{"formula": "tetragonal Zn2CaBa2", "sg": "P4/mbm", "xc": "r2SCAN", "fractional change in magnetic moment per fractional change in volume": 2.47, "hydrostatic bulk modulus [GPa]": 18.9}
{"formula": "cubic FeMgLa4", "sg": "F-43m", "xc": "r2SCAN", "fractional change in magnetic moment per fractional change in volume": 1.68, "hydrostatic bulk modulus [GPa]": 29.6}
{"formula": "cubic GaNiCoHf", "sg": "F-43m", "xc": "r2SCAN", "fractional change in magnetic moment per fractional change in volume": 0.68, "hydrostatic bulk modulus [GPa]": 170}
{"formula": "beta-FeTiH", "sg": "Pmma", "xc": "r2SCAN", "fractional change in magnetic moment per fractional change in volume": 3.06, "hydrostatic bulk modulus [GPa]": 137}
{"formula": "Y2NiSi2", "sg": "C2/m", "xc": "r2SCAN", "fractional change in magnetic moment per fractional change in volume": 0.07, "hydrostatic bulk modulus [GPa]": 103}
{"formula": "V3NiRu4", "sg": "I4/mmm", "xc": "r2SCAN", "fractional change in magnetic moment per fractional change in volume": 6.22, "hydrostatic bulk modulus [GPa]": 263}
{"formula": "orthorhombic IrCo4", "sg": "Imma", "xc": "r2SCAN", "fractional change in magnetic moment per fractional change in volume": 0.43, "hydrostatic bulk modulus [GPa]": 244}
{"formula": "hexagonal Co6ZrAs4", "sg": "P-6m2", "xc": "r2SCAN", "fractional change in magnetic moment per fractional change in volume": 2.25, "hydrostatic bulk modulus [GPa]": 168}
{"formula": "tetragonal AgFe2Y5", "sg": "I4/mcm", "xc": "r2SCAN", "fractional change in magnetic moment per fractional change in volume": 0.93, "hydrostatic bulk modulus [GPa]": 53.8}
{"formula": "tetragonal GaZnLa6", "sg": "I4/mmm", "xc": "r2SCAN", "fractional change in magnetic moment per fractional change in volume": 1.24, "hydrostatic bulk modulus [GPa]": 34.0}
{"formula": "trigonal FeNiTe", "sg": "P-3m1", "xc": "r2SCAN+rVV10", "fractional change in magnetic moment per fractional change in volume": 0.24, "hydrostatic bulk modulus [GPa]": 42.8}
{"formula": "Ni2CuAgN", "sg": "P4/mmm", "xc": "r2SCAN", "fractional change in magnetic moment per fractional change in volume": 3.74, "hydrostatic bulk modulus [GPa]": 191}
{"formula": "monoclinic Co3Te4", "sg": "C2/m", "xc": "r2SCAN", "fractional change in magnetic moment per fractional change in volume": 2.32, "hydrostatic bulk modulus [GPa]": 66.2}
{"formula": "HfFeP", "sg": "P-62m", "xc": "r2SCAN", "fractional change in magnetic moment per fractional change in volume": 1.53, "hydrostatic bulk modulus [GPa]": 184}
{"formula": "trigonal Ru2ZnO6", "sg": "P321", "xc": "r2SCAN", "fractional change in magnetic moment per fractional change in volume": 1.19, "hydrostatic bulk modulus [GPa]": 225}
{"formula": "tetragonal CoFe3V4", "sg": "P4/mmm", "xc": "r2SCAN", "fractional change in magnetic moment per fractional change in volume": 2.63, "hydrostatic bulk modulus [GPa]": 142}